DFT results

Crystal, Space group, Theory, Remark, Heat of formation [eV/atom]
monoclinic In₂SSe₂, Cc, GGA-PBEsol, -, -0.5
tetragonal Ti₂AuAs₃, P4̄m2, DFT-LDA, -, -0.6
monoclinic Cs₄H₄TeSSe₂, Cm, optB88-vdW, doubtful: it relaxed to a cell whose proportions differ from the given one's by over 8%, -0.8
trigonal TiLi₂F₆, P3̄1m, WC, -, -3.2
monoclinic GaCuAg₂F₆, C2/m, r²SCAN, -, -1.9
rhombohedral ordered BiSbS₁.₅Se₁.₅, R3m, PET-OMAD-S+D3(BJ) (machine-learned potential), -, -0.4
hexagonal Hf₃Zr₃Ge₂Si, P6̄2m, rMS-RPBEl, -, -0.8
tetragonal Zn₄Pt₂Ba, I4/mmm, GGA-PBEsol, -, -0.4